crystal  space group  theory  result
Sr$_{2}$NiIrO$_{6}$  P1, #1  GW (G0W0 from r²SCAN)  calculated smallest direct gap 1.43 eV; Z$_{VBM}$ 0.63; Z$_{CBM}$ 0.68
V$_{4}$InGaC$_{2}$  P$\bar{6}$m2, #187  DFT-r2SCAN  V 3d contribution to N(E$_{F}$) in states per eV per V atom 1.07; In 5s contribution to N(E$_{F}$) in states per eV per In atom 0.004; In 5p contribution to N(E$_{F}$) in states per eV per In atom 0.17; Ga 4s contribution to N(E$_{F}$) in states per eV per Ga atom 0.004; Ga 4p contribution to N(E$_{F}$) in states per eV per Ga atom 0.16; C 2p contribution to N(E$_{F}$) in states per eV per C atom 0.051